{"formula": "Co", "sg": "Fm-3m", "case": "(110) surface, 10.0 Å film", "xc": "MEAM (force field)", "surface energy [J m⁻²]": 2.25, "experiment": "Co (Fm-3m): mean surface energy = 1.95 J/m² (solid-vapour, near melting point)"}
{"formula": "Si2CGe(11-20)", "sg": "R3m", "case": "6.7 Å slab", "xc": "PBEsol", "remark": "doubtful: the cells may differ in a second way, such as a distortion that only some of them made, so their differences needn't come from the stated change", "surface energy [J m⁻²]": 0.74}
{"formula": "Pb2SeTe", "sg": "Pmc21", "case": "(110) surface, 15.9 Å film", "xc": "PBE", "remark": "doubtful: it includes the strain energy of another functional's geometry", "surface energy [J m⁻²]": 0.07}
{"formula": "GaSe (gallium selenide)", "sg": "P63/mmc", "case": "(10-10) slab, 6.5 Å slab", "xc": "MACE-MPA-0 (machine-learned potential)", "surface energy [J m⁻²]": 0.22}
{"formula": "zinc-blende GaAs", "sg": "F-43m", "case": "(110) surface, 6.1 Å film", "xc": "r2SCAN", "remark": "doubtful: it includes the strain energy of another functional's geometry", "surface energy [J m⁻²]": 0.76, "experiment": "surface energy = 0.86 J/m² (zinc-blende, (110) face)"}
{"formula": "CoNiSi4(101)", "sg": "P4/mmm", "case": "12.4 Å slab", "xc": "LDA", "remark": "doubtful: it includes the strain energy of another functional's geometry", "surface energy [J m⁻²]": 1.62}
{"formula": "CrSb2 (chromium diantimonide)", "sg": "Pnnm", "case": "(001) slab, 7.8 Å slab", "xc": "r2SCAN", "remark": "not the ground state; doubtful: it includes the strain energy of another functional's geometry", "surface energy [J m⁻²]": 0.59}
{"formula": "MgGeN2 (magnesium germanium nitride)", "sg": "P3m1", "case": "(11-20) slab, 16.0 Å slab", "xc": "PBEsol", "surface energy [J m⁻²]": 1.10}
{"formula": "L21 Ru2FeSn(110)", "case": "6.5 Å slab", "xc": "r2SCAN", "remark": "doubtful: it includes the strain energy of another functional's geometry", "surface energy [J m⁻²]": 2.02}
{"formula": "Sn2SeTe", "sg": "R-3m", "case": "(11-20) surface, 4.3 Å film", "xc": "revTPSS", "remark": "doubtful: it includes the strain energy of another functional's geometry", "surface energy [J m⁻²]": 0.20}
{"formula": "Cu2GaAlO4(11-20)", "sg": "P-3m1", "case": "7.4 Å slab", "xc": "r2SCAN+D3(BJ)-ATM", "surface energy [J m⁻²]": 1.50}
{"formula": "FeTeSe(100)", "sg": "Pmn21", "case": "9.4 Å slab", "xc": "PBEsol", "remark": "doubtful: it includes the strain energy of another functional's geometry", "surface energy [J m⁻²]": 1.16}